HfZrO$_{4}$ (hafnium zirconate) (Pc, #7), La$_{Zr}$-Sc$_{Hf}$ associate, polar orthorhombic phase, Hf and Zr in alternate (001) planes, charge -1, spin 1/2, about C1 symmetry, nucleus: Zr with 7 O at 2.03 to 2.28 Å, 2.09 Å from the atom with the most spin by DD-PBE0 on HSE06 geometries (remark: this charge is never the stable one; the isotropic part lacks core polarization) → Zr-91 spin-dipolar hyperfine constant A$_{dip}$ (A∥ = A$_{iso}$ + 2A_dip) -0.56 MHz
monoclinic zirconium oxide (P2$_{1}$/c, #14), Mg$_{Zr}$-V$_{O}$ associate, charge +1, spin 1/2, on the O site with 3 Zr at a mean 2.09 Å, about C1 symmetry, nucleus: Zr with 7 O at 2.03 to 2.27 Å, 2.21 Å from the atom with the most spin by PBEsol on HSE06 geometries (remark: this charge is never the stable one; the isotropic part lacks core polarization) → Zr-91 spin-dipolar hyperfine constant A$_{dip}$ (A∥ = A$_{iso}$ + 2A_dip) 0.19 MHz
ZrSiO$_{4}$ (zirconium orthosilicate) (I4$_{1}$/amd, #141), N$_{O}$-N$_{O}$ associate, charge -1, spin 1/2, about C1 symmetry, nucleus: Zr with 7 O at 2.13 to 2.30 Å and 1 N at 2.16 Å, 2.16 Å from the atom with the most spin by PBEsol on HSE06 geometries (remark: this charge is never the stable one; the isotropic part lacks core polarization) → Zr-91 spin-dipolar hyperfine constant A$_{dip}$ (A∥ = A$_{iso}$ + 2A_dip) -0.98 MHz
beta-Ga2O3 (C2/m), Be on Ga's site next to Zr on Ga's site, charge +1, spin 1/2, on the Ga site with 4 O at a mean 1.84 Å and the Ga site with 6 O at a mean 2.00 Å, about C1 symmetry, nucleus: Zr with 6 O at 2.02 to 2.16 Å, part of the defect, 4.69 Å from the atom with the most spin by DD-PBE0 on HSE06 geometries (remark: the isotropic part lacks core polarization) → Zr-91 spin-dipolar hyperfine constant A$_{dip}$ (A∥ = A$_{iso}$ + 2A_dip) -0.07 MHz
MgO (Fm-3m), Zr on Mg's site, charge +1, spin 1/2, about D4h symmetry, nucleus: Zr with 6 O at 2.10 to 2.18 Å, part of the defect and with the most spin by HSE06 hybrid DFT (remark: hardly checked against measurements for such a metal; the orbital term is left out, and may be large; the isotropic part lacks core polarization) → Zr-91 spin-dipolar hyperfine constant A$_{dip}$ (A∥ = A$_{iso}$ + 2A_dip) 25.2 MHz
monoclinic HfO2 (P21/c), Si on Hf's site next to Zr on Hf's site, charge +1, spin 1/2, about C1 symmetry, nucleus: Zr with 7 O at 2.01 to 2.52 Å, part of the defect, 4.1 Å from the atom with the most spin by HSE06 hybrid DFT (remark: the isotropic part lacks core polarization) → Zr-91 spin-dipolar hyperfine constant A$_{dip}$ (A∥ = A$_{iso}$ + 2A_dip) -0.63 MHz
AlN (aluminium nitride), Zr$_{Al}$-V$_{Al}$ associate, charge -1, spin 1/2, about C1 symmetry, nucleus: Zr with 5 N at 1.93 to 2.52 Å, part of the defect, 4.27 Å from the atom with the most spin by r²SCAN on HSE06 geometries (remark: the isotropic part lacks core polarization; in a test radical the isotropic part was over 25% off the all-electron value) → Zr-91 spin-dipolar hyperfine constant A$_{dip}$ (A∥ = A$_{iso}$ + 2A_dip) -0.15 MHz
C-type yttrium(III) oxide, F$_{O}$-Zr$_{Y}$ associate, charge +1, spin 1/2, on the Y site with 6 O at a mean 2.28 Å, about C1 symmetry, nucleus: Zr with 5 O at 2.06 to 2.25 Å, part of the defect and with the most spin by r²SCAN on HSE06 geometries (remark: hardly checked against measurements for such a metal; the orbital term is left out, and may be large; the isotropic part lacks core polarization; in a test radical the isotropic part was over 25% off the all-electron value) → Zr-91 spin-dipolar hyperfine constant A$_{dip}$ (A∥ = A$_{iso}$ + 2A_dip) -6.75 MHz